First-principles data

When the 197Au Mössbauer spectrum of Ba2AuTe3 in Cmcm is calculated with r2SCAN+rVV10, the quadrupole splitting (Au) is -0.44 mm/s, the field gradient Vzz (Au) is -3.87 ×10²¹ V/m² and the field gradient's asymmetry (Au) is 0.72.